Calculated properties

Calculations on a Ga atom (bonded to 4 O; 3.66 Å from the defect) at an O vacancy with one H 2.4 Å away (charge -1; as H on metal; the missing O was bonded to 3 In and 1 Ga; the metals nearest to the vacant site are Ga at 1.4 Å, In at 1.9 Å, In at 2.1 Å, In at 2.5 Å and Ga at 3.4 Å) in amorphous InGaZnO4 with HSE06 on r²SCAN geometries (remark: such values missed their lab check; a learned potential made the glass; it may ionize in a larger cell; metals trap two of the electrons, and in HSE06 such forms are almost never as stable as charge +1) yield a ⁷¹Ga quadrupole coupling constant (C_Q) of 23.4 MHz.
With PBEsol (partly with r²SCAN force constants) + T-matrix and Boltzmann transport, we obtain for an As_O center in monoclinic HfO₂ [P2₁/c, no. 14] (1×10²⁰ cm⁻³ defects of net charge +5, arsenic displaced on relaxation to a quasi-interstitial position by the empty threefold oxygen site, scattering by free electrons and holes omitted, a-axis shortest and c-axis longest) (remark: the same calculation in r2SCAN missed its lab check on dopants that give free carriers; the defect's scattering is probably a little low; the host's anharmonic force constants fit less well than usual) a κph (∥ a, 300 K) of 8.46 W m⁻¹ K⁻¹, a lattice thermal conductivity along the b axis at 300 K of 9.15 W m⁻¹ K⁻¹ and a lattice thermal conductivity perpendicular to the ab plane at 300 K of 7.45 W m⁻¹ K⁻¹.
With PBEsol, we obtain for structurally amorphous Ni₆₀Al₁₅C₂₅ (quenched melt, initial moments set parallel) (remark: some light atoms bonded to each other; a learned potential made the glass) an approximate nickel share of the summed partial densities of states at the Fermi energy of 90 %, an approximate aluminum share of the summed partial densities of states at the Fermi energy of 2 % and an approximate carbon share of the summed partial densities of states at the Fermi energy of 8 %.
Calculations on the band of the Ge-H stretch of GeH bonded to Ge and two Si (one mode per cell) at the reacting site after the step O-H* + SiMe3(NMe2) → O-SiMe3* + HNMe2 on Si0.5Ge0.5(100), with OH on each dimer's Si and H on its Ge, on alternate sides of the row (1.2 nm² cell) with rev-vdW-DF2 (remark: one random arrangement of the alloy; the product may have lower forms) yield a d_avg of the bonds involved in the stretching mode of 1.556 Å.
With r2SCAN, we obtain for a primary knock-on gallium atom in GaSb [F4̄3m, no. 216] (4-fold coordinated by Sb, 144 atoms in the cell, 0 K, knock-on direction ≈3° from [100] and 53° from an outward bond vector, Sb atom 4.7 Å ahead and 2.0 Å off that line, one run with recoil energy 13.1 eV) (remark: not checked against measurements) a stored energy E_stored of the displacement damage after structural relaxation of 1.40 eV.
Calculations on extra O atom at an interstitial site near the amorphous HfO₂/amorphous In₂O₃ interface (depth 0.0 Å in a-HfO₂ from interface 1, q = +2: 1 Hf and 2 O neighbours, q = -2: 2 Hf and 1 In neighbours) with HSE06 (remark: one site in one model) yield a total spin moment in charge state +2 of 0.00 μB, a minimum bond length at the O atom (O–O bond), charge state +2 of 1.389 Å and a Q(O) from IAO analysis, charge state +2 of 0.01 e.
Calculations on a C_Zn center in MgZn₇Se₈ [F4̄3m, no. 216] (ordered alloy, 24g Wyckoff site, 4-fold Se coordination, average bond length 2.46 Å) with r²SCAN with HSE06 band edges yield a ZPL energy for hole capture by the 0 charge state of 1.29 eV, an E_rel (h⁺ capture at q = 0) of 0.58 eV, an avg. phonon energy (h⁺ capture at q = 0) of 19 meV, a Huang–Rhys factor (lower bound) for hole capture in the 0 charge state of 29.8, a classical barrier for nonradiative hole capture in charge state 0 of 0.22 eV and an emission bandwidth at 300 K for hole capture by a center of charge 0 of 0.42 eV.
With HSE06, we obtain for a Re_Si center in alpha-quartz SiO₂ (charge +1, spin 1, about C2 symmetry, nucleus: Re with 4 O at 1.82 to 1.83 Å, part of the defect and with the most spin) (remark: transition-metal guests' couplings missed their lab check; the orbital term is left out, and may be large) an anisotropic ¹⁸⁷Re hyperfine constant b (A∥ = a + 2b) of -33.9 MHz.
Calculations on the reaction Hf(CH3O)(MeCp)2(CH3)(NH)* → Hf(CH3O)(MeCp)2(CH3)* + NH* on Hf/N-terminated HfN(100) with harmonic transition-state theory on r²SCAN+rVV10//rev-vdW-DF2 (remark: the same calculation in rev-vdW-DF2 missed its lab check on barriers) yield a log10 k_fwd (s⁻¹) at 200 °C of -5.4, a log10 k_fwd (s⁻¹) at 300 °C of -2.3, a log10 k_fwd (s⁻¹) at 400 °C of -0.1 and a log10(k_rev/s⁻¹) at 300 °C, per site at unit coverages of -1.3.
Calculations on substitutional Ag at the Ni site 1.4 Å below the Al-terminated NiAl(100) surface with r²SCAN+rVV10 on rescaled rev-vdW-DF2 geometries (remark: the same calculation in rev-vdW-DF2 missed its lab check on pure metals; metastable, as a structure with a displaced host atom lies lower; reference state: run without spin, though it may be magnetic) yield an impurity segregation energy, E(this site) − E(same site type 4.3 Å deep) of -0.07 eV.
With r²SCAN on r²SCAN+rVV10 geometries, we obtain for one N2 molecule in Al₃O₃N in non-crystalline form (remark: not checked against measurements; a learned potential made the glass; for the intact gas, which may also react with the glass; in some cells the gas is partly an ion, which semilocal DFT favours, or one of the path's saddles is unconfirmed, so the barrier may be too low, or a lower path may be missing) a 5-cell median of the bottleneck energy on the easiest permeation path through the glass, relative to the permeant in vacuum of 5.25 eV and a median migration energy Em of 5 model cells (deepest site to the peak of the lowest-barrier path across the glass) of 3.14 eV.
Calculations on the reaction Rh(EtCp)(chd)* + O* → Rh(chd)* + cyclo[C(CH2CH3)(O)CHCHCHCH]* on Rh(211) precovered with 7.9 O per nm² (1.78 nm² cell, chd: 1,3-cyclohexadiene) with harmonic transition-state theory on RPBE//rev-vdW-DF2 (remark: the layer rearranges into a higher form than its reference, and a lower one may exist; an adsorbate's ring lies on the surface, and has nearly left its metal; the surface itself rearranges; DFT didn't follow the whole path; may be too fast, as any rise to the separated fragments isn't counted) yield a 200 °C forward rate constant per site at unit coverages, log10(k/s⁻¹) of -4.0, a 300 °C forward rate constant per site at unit coverages, log10(k/s⁻¹) of -1.0 and a 400 °C forward rate constant per site at unit coverages, log10(k/s⁻¹) of 1.2.
Calculations on gaseous TiCl2(NMe2) (name: dichloro(dimethylamido)titanium) with G0W0@ωB97X-D3(BJ)//ωB97X-D3(BJ) (remark: not checked against measurements) yield a BE of occupied level 1 (levels counted from the highest, degeneracies grouped) of 8.3 eV, a BE of occupied level 2 (levels counted from the highest, degeneracies grouped) of 9.6 eV, a BE of occupied level 3 (levels counted from the highest, degeneracies grouped) of 11.6 eV, a BE of occupied level 4 (levels counted from the highest, degeneracies grouped) of 11.6 eV, a BE of occupied level 5 (levels counted from the highest, degeneracies grouped) of 11.8 eV and a BE of occupied level 6 (levels counted from the highest, degeneracies grouped) of 12.4 eV.
Calculations on the Si_As–V_Ga center in zincblende GaAs (overall spin moment 0 μB when the defect charge is 0, 1 μB when it is -1) with HSE06 (remark: it has rearranged away from the named sites; the same atoms are lower as another defect; one charge is never the lowest (negative U); one vibration describes it poorly; from an extrapolated curve; such values missed their lab check) yield a mean number of phonons emitted (Huang–Rhys factor) on relaxing in charge state 0 from the charge -1 geometry of 34.
Calculations on an O atom (bonded to 1 In and 2 Ga; 3.14 Å from the defect) at an O vacancy (charge 0; the missing O was bonded to 2 In and 2 Ga; nearest metals In at 1.7 Å, Ga at 1.7 Å, In at 2.1 Å, Ga at 2.9 Å and Ga at 3.6 Å) in In-Ga-O in the amorphous phase (In:Ga at. ratio 2:1) with HSE06 on r²SCAN geometries (remark: such values missed their lab check; a learned potential made the glass; includes a lasting rearrangement of the glass; the sign means little, as η is near 1) yield a ¹⁷O quadrupole coupling constant (C_Q) of 4.80 MHz.
Calculations on the reaction Al-O + H2 → Al-H + H-O of one molecule with one Al-O bond in Zr₂Al₂O₇ in non-crystalline form (attack at Al with 5 O nearest neighbors, breaking a typical 1.83 Å bond to O, which has 2 Al and 1 Zr neighbors and bond angles of 105° and 152° with that bond) with rev-vdW-DF2 on r²SCAN+rVV10 geometries (remark: the same calculation in r2SCAN+rVV10 missed its lab check on reaction energies; a learned potential made the glass; other bonds change too; the search is unsure in glasses with a metal) yield a ΔE_rxn (vs. free molecule + empty glass, negative = favourable) of 1.54 eV.
With HSE06+D3(BJ), we obtain for a regular Sn-Al bond with added 2 H near the interface of amorphous Al2O3 on SnO(001) (at a depth of 0.7 Å in the SnO from interface 1) (remark: one site in one model; not checked against measurements) an EB (positive = exothermic binding) from 2 atomic H, same charge 0 on both sides of the reaction of 3.47 eV.
Calculations on the transition state for N penetration into the Al-terminated RuAl(100) surface (5.6 nitrogen atoms per square nanometre adsorbed (4 per cell), the most weakly bound one between its most stable site up to 2.15 Å deep and its most stable site 2.15 to 4.3 Å deep, the others staying on the surface) with rev-vdW-DF2 yield a maximum displacement of a substrate atom due to all N atoms in the supercell of 0.56 Å and a substrate distortion energy E_dist per cell from all nitrogen atoms combined of 3.46 eV.
Calculations on the gas-phase dissociative electron attachment e⁻ + Zr(NMe2)2 → Zr(NMe2) + NMe2⁻ with CCSD(T)//ωB97X-D3(BJ) (remark: not checked against measurements; a ground state's spin is unsure) yield a thermochemical threshold at 0 K of 3.33 eV.
With rev-vdW-DF2, we obtain for the reaction C2* → 2 C* on Al/Cu-terminated θ-CuAl2(101) (remark: the surface itself rearranges) a TS bond distance of the cleaving C–C bond of 2.15 Å, an imaginary frequency of the transition state (magnitude, rigid slab) of 118 cm⁻¹, a net adsorbate charge at the transition state from Bader analysis of -4.21 e and a zero-point energy contribution to the forward activation barrier of -0.05 eV.
Calculations on an In atom (bonded to 6 O; to 5 O without the defect; 3.80 Å from the defect) at interstitial H (charge +1; as a hydroxyl; nearest metals Zn at 2.3 Å, Zn at 2.4 Å, In at 2.7 Å, Zn at 2.9 Å and In at 2.9 Å) in In-Zn-O in the amorphous phase (In:Zn at. ratio 2:1) with r2SCAN (remark: not checked against measurements; a learned potential made the glass; without the cell's charged background, about 0.2 eV higher per unit of positive charge; with the core hole its sign may differ) yield an initial-state In 1s core-level binding energy shift relative to the In average in the defect-free film of -0.36 eV and a ΔEB(In 1s, initial state) with respect to the same site in the defect-free cell of 0.00 eV.
With B3LYP-D4/C-PCM, we obtain for TS2 for aqueous Si–N hydrolysis of SiF₃-N(CH₃)₂ (SiCN cluster model) by H2O (3 further explicit waters, in pure water, associative path; at this point: H transfer) (remark: a structure keeps a stray imaginary mode) a Si–N distance to the leaving group of 1.755 Å and an imaginary frequency magnitude of 335 cm⁻¹.
With PBEsol on HSE06 geometries, we obtain for an O vacancy (charge 0; 1.1 Å into the amorphous In3GaZn2O8 from the interface; nearest its centre are Ga at 1.8 Å, In at 1.9 Å and O at 2.7 Å) in a stack of a-Al₂O₃/a-In₃GaZn₂O₈ stack (remark: atoms' shifts narrowly missed their lab check; one small model of the interface; includes a wider rearrangement of the stack; atoms move off their sites) an initial-state shift in the 2p binding energy of one gallium atom caused by the defect centered 3.4 Å away of -0.30 eV, an initial-state shift in the 1s binding energy of one oxygen atom caused by the defect centered 3.4 Å away of -0.04 eV, an initial-state shift in the 2p binding energy of one aluminum atom caused by the defect centered 3.4 Å away of -0.02 eV, an initial-state shift in the 2p binding energy of one aluminum atom caused by the defect centered 3.6 Å away of 0.14 eV, an initial-state shift in the 1s binding energy of one oxygen atom caused by the defect centered 3.6 Å away of 0.04 eV and an initial-state shift in the 2p binding energy of one zinc atom caused by the defect centered 4.5 Å away of 0.04 eV.
With r²SCAN on HSE06 geometries, we obtain for the Al_Ga–Ti_Ga center in beta-Ga₂O₃ [C2/m, no. 12] (q = 0, S = 1/2, 6-fold and 6-fold coordinated Ga sites with mean O–Ga distances of 2.00 and 2.00 Å, approximate C1 symmetry) a sum of Al atomic spin populations of 0.01 electrons, a sum of Ga atomic spin populations of 0.03 electrons, a sum of O atomic spin populations of 0.09 electrons and a sum of Ti atomic spin populations of 0.89 electrons.
With r²SCAN+rVV10, we obtain for Mg+Ge co-substituted rocksalt AlN (cation-site fractions: 12.5% Mg, 12.5% Ge) (fully relaxed Al₃₆Mg₆Ge₆N₄₈ supercell, one special quasi-random structure) a mean Bader net atomic charge on aluminum of 2.54 e, a mean Bader net atomic charge on germanium of 2.18 e, a mean Bader net atomic charge on magnesium of 1.72 e and a mean Bader net atomic charge on nitrogen of -2.39 e.
Calculations on the reaction Ni(tmeda)Cl2(g) + 2/7 O2(g) → Ni(s) + 6/7 tmeda(g) + 2/7 HCN(g) + 4/7 CO(g) + 2 HCl(g) (tmeda: tetramethylethylenediamine) with optB88-vdW//rev-vdW-DF2 (remark: this method missed its lab check, putting depositions too far uphill) yield a reaction energy (electronic) of 1.04 eV, a free energy change of the reaction at 200 °C, 1 bar of each gas of -1.16 eV, a free energy change of the reaction at 300 °C, 1 bar of each gas of -1.55 eV and a free energy change of the reaction at 400 °C, 1 bar of each gas of -1.94 eV.
Calculations on the bound B–vacancy pair, with the vacancy on the Si site, in CoSi [P2₁3, no. 198] (B coordination: 7 Co + 6 Si, vacancy E_f included, B ref.: B₂H₆ with H₂ evolved, Si ref.: pure element) with r²SCAN+rVV10 on rescaled r²SCAN geometries (remark: not checked against measurements) yield an E_sol (no ZPE) of 1.71 eV and a zero-point-corrected dissolution energy (zero-point term from r²SCAN) of 1.33 eV.
Calculations on Si on Al's site next to Ti on Al's site in wurtzite AlN [P63mc] (charge -1, spin 3/2, about C1 symmetry, nucleus: Al with 4 N at 1.84 to 1.95 Å, 2.9 Å from the atom with the most spin) with HSE06 yield an e²qQ/h of ²⁷Al of -6.44 MHz, an electric field gradient asymmetry parameter of 0.16, a spin density integrated over the atom's Voronoi cell of 0.115 electrons, a s contribution to the site's PAW-sphere spin magnetisation of 0.001 electrons, a net p-electron spin within the atom's projector augmented-wave sphere of 0.013 electrons and a d-projected spin magnetization within the atom's PAW sphere of 0.013 electrons.
Calculations on the gas-phase Ir(hfac)(CO) + HI oxidative addition yielding IrH(hfac)I(CO) (hfac: hexafluoroacetylacetonate) with ωB97X-D3(BJ) yield an I···H separation in the product after cleavage of this bond of 3.02 Å, a Mayer bond order between the formerly bonded I and H atoms in the product of 0.05, an Ir–I internuclear separation for the product's new bond of 2.57 Å, a Mayer bond index for the Ir-I bond formed in the product of 0.94, an Ir–H internuclear separation for the product's new bond of 1.53 Å and a Mayer bond index for the Ir-H bond formed in the product of 0.95.
With rev-vdW-DF2, we obtain for the reaction HCHO* → CH2* + O* on Ir(111) precovered with 1.9 (MeCp) per nm² (1.61 nm² cell) a C-O bond length in the transition state (breaking bond) of 2.18 Å, an imaginary frequency of the transition state (magnitude, rigid slab) of 344 cm⁻¹, a net adsorbate charge at the transition state from Bader analysis of -0.80 e and a zero-point energy contribution to the forward activation barrier of -0.06 eV.
Calculations on a Zn atom (bonded to 4 O; 3.74 Å from the defect) at an O vacancy with one H 4.2 Å away (charge -1; as H on metal; the missing O was bonded to 4 Zn; the metals nearest to the vacant site are Zn at 1.5 Å, Zn at 1.7 Å, In at 2.1 Å, Zn at 2.7 Å and Zn at 3.3 Å) in non-crystalline In–Ga–Zn oxide with [In]:[Ga]:[Zn] = 1:1:4 with LAK on r²SCAN geometries (remark: such values missed their lab check; a learned potential made the glass; it may ionize in a larger cell; metals trap two of the electrons, and in HSE06 such forms are almost never as stable as charge +1) yield a C_Q (e²qQ/h) of ⁶⁷Zn of -15.0 MHz.
Calculations on the reaction of MoI₄ with HCOOH to form Mo(HCOO)I₃ and HI in the gas phase with PW6B95-D3(BJ)//ωB97X-D3(BJ) (remark: the same calculation in ωB97M-V missed its lab check on activation energies) yield an enthalpy of activation at 298 K (triplet pathway, from separated reactants) of 38.2 kJ/mol.